{"compound": "tetragonal Ta₆MoFe intermetallic", "space_group": "I4/mmm, No. 139", "method": "r2SCAN", "shear modulus [GPa]": 82, "Young's modulus [GPa]": 217}
{"compound": "orthorhombic platinum monogermanide(001) surface", "method": "r2SCAN", "surface energy [J/m²]": 1.10}
{"compound": "hexagonal Pd₂AsSe", "space_group": "P-6m2, No. 187", "method": "G0W0@r2SCAN", "lifetime of electrons at 2 eV by G0W0 [fs]": 4.7, "inelastic mean free path of electrons at 2 eV by G0W0 [nm]": 2.3, "inelastic mean free path of electrons at 5 eV by G0W0 [nm]": 2.6, "lifetime of holes at 2 eV by G0W0 [fs]": 6.5, "inelastic mean free path of holes at 2 eV by G0W0 [nm]": 2.4}
{"compound": "alpha-hafnium(IV) fluoride", "method": "r2SCAN", "formation energy [eV per atom]": -4.08, "measured": "HfF4 (monoclinic, C2/c): formation enthalpy -1931 kJ/mol"}